Simulation summary

We ran HSE06 on Ir3La7 (space group P6_3mc) (cell and coordinates from the r²SCAN meta-GGA) and found that its mean Fermi velocity is 2.50 ×10⁵ m/s.
We ran harmonic transition-state theory on r²SCAN+rVV10//rev-vdW-DF2 on the splitting of adsorbed CH3CCH into adsorbed CH3CC and one hydrogen adatom on the silicon-terminated (10-11) plane of hexagonal MoSi2 (remark: the same calculation in rev-vdW-DF2 missed its lab check on barriers; a much lower path may exist) and found that its log10 of the forward rate constant in s⁻¹ (200 °C) is -2.9, its log10 of the forward rate constant in s⁻¹ (300 °C) is -0.1, its log10 of the forward rate constant in s⁻¹ (400 °C) is 1.9, its log10 of the backward rate constant in s⁻¹ (300 °C, per site at unit coverages) is 0.6 and its log10 of the reaction probability per collision from the gas (300 °C) is 0.0.
When the process e⁻ + Rh(PF3)2 → Rh(PF3) + PF3⁻ (dissociative attachment, gas phase) is calculated with B2GP-PLYP-D3(BJ)//ωB97X-D3(BJ) (remark: not checked against measurements), the thermochemical threshold energy at 0 K is 1.95 eV.
When fluorine at the oxygen position paired with fluorine at the oxygen position (F_O–F_O) in monoclinic hafnia (charge -2, on the O site with 3 Hf at 2.04 to 2.14 Å, atom: F with 4 Hf at 2.25 to 2.67 Å, 1 F at 2.29 Å and 5 O at 2.49 to 2.71 Å, part of the defect) is calculated with PBEsol ΔSCF on r²SCAN geometries (remark: such values missed their lab check, which had only other elements), the core-level F 1s binding-energy shift (relative to F on O's site at charge +1) is -1.57 eV.
When the reaction nPrCOOH → C4H7O2* + H* (by C-H scission; nPrCOOH = butanoic acid) on Ru(0001) (clean surface) (cell footprint 1.01 nm²) is calculated with RPBE//r²SCAN+rVV10 (remark: not checked against measurements), the reaction energy (from the separated reactants to the adsorbed products, with the surface annealed) is 0.24 eV.
When Ti(N(CH3)2)2(HCl)(NH)Cl adsorbed on N/Ti-terminated TiN(100) is calculated with RPBE//rev-vdW-DF2 (remark: the same calculation in rev-vdW-DF2 missed its lab check), the formation energy (against Ti(s), CH4(g), NH3(g), HCl(g) and H2(g)) is 1.39 eV.
When carbon at the oxygen position paired with aluminum at the hafnium position (C_O–Al_Hf) in ordered Hf0.5Zr0.5O2 (space group Pc) (atomically ordered alloy, global-minimum geometry for each charge state q) is calculated with DD-r²SCAN (remark: the supercell may bias an open shell's anisotropy; not checked against measurements), the lowest principal value of the elastic dipole (positive if it expands the crystal) (charge 0) is 0.2 eV, the middle principal value of the elastic dipole (positive if it expands the crystal) (charge 0) is 6.8 eV and the highest principal value of the elastic dipole (positive if it expands the crystal) (charge 0) is 12.4 eV.
We ran LDA on vacancy-compensated Y-doped Pca2₁ ZrO2, Y on 6.25% of cation sites and vacancies on 1.56% of O sites ((111) film, -1% biaxial strain, Zr30Y2O63 SQS cell, homogeneous polarization switching via Pbcm with O crossing the cation planes) (remark: not checked against measurements) and found that its switching barrier is 129.8 meV per formula unit, its energy of the reversed state relative to the start, with the dopants left in place is 4.8 meV per formula unit and its spontaneous polarization (half the charge switched along c) is 66.2 μC/cm².
When one Ti atom on free-standing graphene with a single C vacancy is calculated with r²SCAN+rVV10 (remark: not checked against measurements; leaving the opening costs more), the barrier to pass through the sheet from where it lands is 3.78 eV.
When an F atom (in HF, which has no bond to the surface; bonded to H; accepting 2 H bonds from O, donating an H bond to O) of reacted F2 (split into F (on O) and HF (with H from the slab, with no bond to the surface)) on hydroxylated α-Al2O3(0001) slab carrying 15.3 bridging OH groups per square nanometer of surface (coverage = 0.73/nm2) is calculated with PBEsol ΔSCF on r²SCAN+rVV10 geometries (remark: its lab check passed, but had no case like this; other products may be lower), the core-level F 1s binding energy (from the vacuum level of the adsorbate-free surface, calibrated to one measured line) is 689.71 eV.
When MoOCl3 adsorbed on Si-terminated Mo5Si3(110) is calculated with rev-vdW-DF2 (remark: a bond is so stretched that an adsorbate may be little more than its pieces), the zero-point energy change on adsorption is 0.04 eV, the net Bader charge on the adsorbate is -1.81 e, the work function change on adsorption (one adsorbate per 1.01 nm²) is 0.76 eV and the highest harmonic wavenumber of the adsorbate is 685 cm-1.
When one Mg atom dissolved in the fluorosilicate dielectric (SiOF) with 7% F (q = +2, midgap Fermi level, mean over the most stable site in each supercell) is calculated with HSE06 on r²SCAN geometries (remark: not checked against measurements; the glass is a bond-switching model), the solution energy (against a free Mg atom) is -2.00 eV.
We ran harmonic transition-state theory on optB88-vdW//rev-vdW-DF2 on the reaction RhCp(CO)2* → RhCp(CO)* + CO* on Rh(111) precovered with 5.1 O per nm² (1.57 nm² cell) (remark: the same calculation in rev-vdW-DF2 missed its lab check on clean surfaces' barriers; the saddle has no imaginary mode on a rigid slab; may be too fast, as any rise to the separated fragments isn't counted) and found that its log10 of the forward rate constant in s⁻¹ (200 °C) is 11.9, its log10 of the forward rate constant in s⁻¹ (300 °C) is 12.1, its log10 of the forward rate constant in s⁻¹ (400 °C) is 12.2 and its log10 of the reaction probability per collision from the gas (300 °C, if the layer doesn't block it) is 0.0.
When wurtzite AlN doped with 25% Sc on the cation sites ((0001) film, biaxial strain ε = 0%, one Al36Sc12N48 quasirandom cell, no domain walls) is calculated with LDA (remark: not checked against measurements), the elastic constant C11 is 328 GPa, the elastic constant C12 is 156 GPa, the elastic constant C13 is 136 GPa, the elastic constant C33 is 230 GPa and the elastic constant C44 is 104 GPa.
We ran ωB97X-D3(BJ) on the gas-phase addition of Si2H6 to WO2Cl2 to form W(SiH3O)2Cl2 and found that its reaction entropy at 298 K and 1 bar is -122.5 J/(mol K) and its zero-point contribution to the reaction enthalpy is 8.1 kJ/mol.
We ran HSE06 on r²SCAN geometries on an In atom (bonded to 6 O; 3.82 Å from the defect) at an O vacancy holding one H (charge +1; as H on metal; the missing O was bonded to 3 In; nearest metals In at 2.1 Å, In at 2.1 Å, In at 2.1 Å, Ga at 3.5 Å and In at 3.8 Å) in In-Ga-Zn oxide (amorphous, 3:1:1 metal atomic ratio) (remark: such values missed their lab check, which had only other elements; a learned potential made the glass; the sign means little, as η is near 1) and found that its quadrupole coupling C_Q of ¹¹⁵In is -170 MHz.
When the reaction N-SiH2(NEt2)* + NH2 → N-SiH(NEt2)* + NH3 (hydrogen abstraction by a radical; following N-H* + SiH2(NEt2)2 → N-SiH2(NEt2)* + HNEt2; the grafted Si is bonded to one NH of the surface) on β-phase Si3N4(0001) at coverages of 6.0 NH2 nm⁻² and 6.0 NH nm⁻² (calculated in a cell of 1.50 square nanometers) is calculated with HSE06-D3(BJ)//r²SCAN+rVV10 with a CCSD(T) cluster correction (remark: not checked against measurements), the activation barrier (from the adsorbed state) is 0.19 eV, the transition-state energy (relative to the separated reactants) is -0.02 eV, the reverse barrier (from the adsorbed products) is 1.03 eV and the overall barrier (largest rise from any state to a later one, desorption included) is 0.29 eV.
When one Ru atom on a free-standing 1H-MoS2 sheet with a MoS3 vacancy complex cut from the top side, three S neighbours of the missing Mo being absent is calculated with rev-vdW-DF2 on r²SCAN+rVV10 geometries (remark: the same calculation in r2SCAN+rVV10 missed its lab check), the binding energy (at its deepest site, against the free atom, positive if bound) is 7.77 eV, the energy relative to the free atom (at the transition state for passing through) is -6.94 eV, the energy relative to an adatom on the pristine sheet (at its deepest site) is -4.57 eV and the energy relative to an adatom on the pristine sheet (at the transition state for passing through) is -3.74 eV.
We ran transition-state theory on r²SCAN+rVV10 on tetrakis(ethylmethylamido)hafnium adsorbed on a full inhibitor layer of bis(dimethylamino)dimethylsilane (bound by SiMe2(NMe2)2 → SiC4H12N* + C2H6N*; 1.3 per nm²), less one molecule per cell, on W(110) (clean surface) (1.48 nm² surface unit cell, gas-phase pressure of 10 Pa) (remark: not checked against measurements; with estimated vibrations) and found that its log10 of the equilibrium fractional coverage by the intact molecule, ignoring reactions (250 °C) is 0.0.
We ran optB88-vdW//rev-vdW-DF2 on loss of one H atom from adsorbed CH3NCCH2 to the surface, forming CH3NCCH* and H*, on Al-terminated RuAl(100) (remark: the same calculation in rev-vdW-DF2 missed its lab check) and found that its activation barrier from the adsorbed reactant is 1.66 eV and its energy of the transition state relative to the gas-phase reactant is -0.91 eV.
When O vacancy (V_O) in an MIM stack of amorphous Al2O3 with Mo(110) electrodes (N = 8.9×10¹³ cm⁻², a-Al2O3 site coordinated to 2 Al, 5.4 Å from the electrode's outermost plane at interface 1) is calculated with HSE06 (remark: one site in one model), the number of Bader electrons that the electrode gains from the defect is 0.51 and the shortest distance across the vacancy, Al-Al is 5.71 Å.
When Cu on Si's site in 3C-SiC (space group F-43m) (in its lowest form at each charge) is calculated with DD-r²SCAN (remark: the spin is unsure; not checked against measurements), the transition level above valence band (+1/0) is 0.29 eV, the pressure coefficient of the transition level's height above the valence band (+1/0) is 3 meV/GPa and the pressure coefficient of the transition level's depth below the conduction band (+1/0) is -5 meV/GPa.
We ran r²SCAN+rVV10 on the band of the symmetric N-H stretch of weakly hydrogen-bonded NH2 bonded to Al (4 modes per cell) at the reacting site before the step N-H* + Hf(NMe2)4 → N-Hf(NMe2)3* + HNMe2 on AlN(10-10) fully covered with Al–NH2 and N–H groups (one adsorbate per top-layer Al or N) (cell covering 0.9 square nanometres) and found that its mean length of the stretching bonds is 1.015 Å, its Cartesian force constant between the bond's two atoms (along the bond) is 40.4 eV/Å² and its hydrogen-bond length from H to N is 2.23 Å.
When a dangling bond on an N atom bonded to two Si atoms close to the interface of nitrided SiO2 with Si(001) (1.9 Å into the amorphous SiO2 from interface 2, total charge 0, reaction: N-H → bare N + H in a nearby bond) is calculated with r²SCAN + harmonic transition-state theory (remark: one path at one site in one model; only H's modes are counted; no tunnelling; not checked against measurements), the kinetic isotope effect on the forward rate, hydrogen over deuterium (at 125 °C) is 5.4, the kinetic isotope effect on the forward rate, hydrogen over deuterium (at 400 °C) is 2.8, the kinetic isotope effect on the reverse rate, hydrogen over deuterium (at 125 °C) is 2.5 and the kinetic isotope effect on the reverse rate, hydrogen over deuterium (at 400 °C) is 1.8.
When a Zn atom (bonded to 4 O; 3.67 Å from the defect) at interstitial H (charge -1; as a hydroxyl; nearest metals Zn at 2.4 Å, Zn at 2.4 Å, Zn at 2.6 Å, Zn at 2.6 Å and Zn at 3.3 Å) in amorphous Ga-Zn oxide (Ga:Zn = 1:5) is calculated with r2SCAN (remark: such values missed their lab check; a learned potential made the glass; it may ionize in a larger cell; metals trap two of the electrons, and in HSE06 such forms are almost never as stable as charge +1; includes a lasting rearrangement of the glass), the quadrupole coupling C_Q of ⁶⁷Zn is -23.8 MHz and the field-gradient asymmetry η is 0.19.
When an O atom (bonded to 1 Ga and 2 Zn; 3.04 Å from the defect) at an O vacancy holding one H (charge -1; as H on metal; the missing O was bonded to 3 Ga; nearest metals Ga at 1.4 Å, In at 2.1 Å, Zn at 2.4 Å, Ga at 3.3 Å and Ga at 3.4 Å) in In-Ga-Zn oxide (amorphous, 1:3:2 metal atomic ratio) is calculated with LAK on r²SCAN geometries (remark: such values missed their lab check; a learned potential made the glass; metals trap two of the electrons, and in HSE06 such forms are almost never as stable as charge +1), the quadrupole coupling C_Q of ¹⁷O is 4.91 MHz.
When the loss of Cl⁻ from NClBr on gas-phase electron attachment to leave neutral NBr is calculated with PBE0-D3(BJ)//ωB97X-D3(BJ) (remark: not checked against measurements), the thermochemical threshold energy at 0 K is -1.39 eV.
We ran r²SCAN on r²SCAN+rVV10 geometries on a C atom (in C4H10AlO; bonded to 3 H and Al) of reacted AlMe2(OiPr) (split into C4H10AlO (on Si) and CH3 (on Si)) on bare Si(100) in the p(2×2) buckled-dimer reconstruction (coverage = 0.85/nm2) (remark: other products may be lower) and found that its Bader charge of C (ground state) is -0.81 e, its Bader charge of C (with the core hole, counting its charge) is -1.44 e and its adsorbate's gain of Bader electrons with the core hole (which overstates the charge transfer) is 0.32.
When the reaction O-Hf(NEtMe)3* + H → O-Hf(NEtMe)2(NMeCHMe)* + H2 (hydrogen abstraction by a radical; following O-H* + Hf(NEtMe)4 → O-Hf(NEtMe)3* + HNEtMe; the grafted Hf is bonded to one O and one OH of the surface) on hydroxylated α-cristobalite SiO2(101) with 4.9 single silanols per nm² (cell cross-section 1.63 nm² parallel to the surface) is calculated with HSE06-D3(BJ)//r²SCAN+rVV10 (remark: not checked against measurements; no saddle was found), the overall barrier (largest rise from any state to a later one, desorption included) is 0.07 eV.
When a short-circuited metal-insulator-metal stack (metal: Al(111), insulator: wurtzite Al0.67Sc0.33N(0001)) (8 cation planes thick, ordered alloy with zigzag chains of the rarer cation, fcc Al strained to fit the film, abrupt single-domain model, with 1/3 N removed and 1/3 O added for each outermost cation at its top interface, polarized away from the top interface, at the interface that the polarization points away from) is calculated with r²SCAN+rVV10 (remark: not checked against measurements), the distance from the film's outermost cations to the electrode's first plane is 2.83 Å, the buckling of the electrode's first plane is 0.74 Å, the Bader charge of the nearer half of the electrode is 3.20 e/nm², the mean Bader charge of the film's outermost N is -2.30 e, the mean Bader charge of the film's outermost O is -1.64 e and the greatest height of the film's N beyond its outermost cations is 0.56 Å.
When TiSi2 (titanium disilicide) (space group Fddd) (C54 phase, b < a < c, uniaxial tension along [100], all other stress components relaxed) is calculated with r2SCAN, the true tensile stress (at 11.2% tensile strain) is 20.8 GPa, the true tensile stress (at 11.6% tensile strain) is 20.7 GPa, the true tensile stress (at 11.9% tensile strain) is 20.5 GPa, the true tensile stress (at 12.2% tensile strain) is 20.2 GPa and the true tensile stress (at 12.5% tensile strain) is 18.2 GPa.
We ran DD-RSH-CAM on chromium in an interstitial position (Cr_i) in t-zirconium dioxide (remark: a lower state may be missing; this method missed its lab check on levels) and found that its emission width at 300 K (electron capture at charge +4) is 0.80 eV.